First-principles data

With HSE06, we obtain for ordered Hf0.5Zr0.5Mo2O8 [C2, #5] (10 GPa) a computed direct band gap of 4.345 eV. With WC, we obtain for ordered W0.25Mo0.75S1.5Se0.5 [Imm2, #44] (2 GPa) a computed direct band gap of 1.188 eV.